La2InGaO6 [C2/m]
functional: DFT-HSE06
remark: doubtful: the cell and its end members may not have kept one structure
E_mix (ref. LaInO3 and LaGaO3, both Imma): 14.67 meV/atom